Calculated properties

Within r2SCAN meta-GGA, Cu₃Pt₃Ru₄Ir₂O₂₄ (P2, monoclinic) is found to have a largest atomic moment of 1.18 μB, a magnetisation of 0.00 T, a size of the spin polarisation at Fermi level of 0.00 % and a lead of parallel spins over the best other order of -46 meV per magnetic atom.
Within r2SCAN meta-GGA, La₄AlN₃ (P4/nmm, tetragonal) is found to have a theoretical band gap of 0.00 eV.
Within r2SCAN+rVV10, KHgAs (P63/mmc) is found to have a density of 6.01 g/cm³, an energy above competing phases of -40 meV/atom, a cohesive energy of 2.02 eV/atom and a states at Fermi level of 0.03 per eV per atom.
Within r2SCAN+rVV10, alpha-PbO2-type stannic oxide (Pbcn, orthorhombic) is found to have a density of 7.08 g/cm³ and a cohesive energy of 4.99 eV/atom. Experiment gives SnO2 (P42/mnm) a cohesive energy of 1381.1 kJ/mol, or 4.7714 eV per atom (atomisation enthalpy at 298 K). Experiment gives SnO2 (tetragonal, P42/mnm) a density of 6.9 g/cm³.
sodium zirconium arsenate (NaZr₂(AsO₄)₃) (R3̄c, rhombohedral) was studied in HSE06 hybrid DFT, where its theoretical band gap equals 5.98 eV.
scandium aluminate perovskite (Pnma, orthorhombic) was studied in PBE0, where its formation energy equals -3.44 eV/atom.
Within HSE06 hybrid DFT, Sc₂TiO₅ (Cmc2₁, orthorhombic) is found to have a theoretical least direct gap of 5.03 eV.
Cu₅Al (P6̄2m, hexagonal) was studied in r2SCAN meta-GGA, where its shear modulus equals 56 GPa and its Young's modulus equals 151 GPa.